Computed values

## amorphous InGaZnO4, O atom (bonded to 1 In, 2 Ga and 1 Zn; to 2 Ga and 1 Zn without the defect; 3.10 Å from the defect) at an O vacancy holding one H (charge -1; as H on metal; the missing O was bonded to 1 In and 2 Ga; nearest metals Ga at 1.5 Å, Zn at 1.6 Å, Zn at 2.3 Å, Ga at 2.5 Å and Ga at 3.0 Å)
r2SCAN results
remark: such values missed their lab check; a learned potential made the glass; metals trap two of the electrons, and in HSE06 such forms are almost never as stable as charge +1
nuclear quadrupole coupling constant C_Q of ¹⁷O: 3.33 MHz
asymmetry parameter of the nuclear quadrupole interaction: 0.65